Simulation summary

Calculations on MgZn<sub>4</sub>Se<sub>4</sub>Te (010) [Imm2, no. 44] (6.1 Å film) with SevenNet-0 (machine-learned potential) yield a surface energy of 0.3 J/m2.
With vdW-DF3-opt2, we obtain for the (0001) surface of MoPt3Pd3 [P63/m] (9.0 Å film) a surface energy of 2.0 J/m2.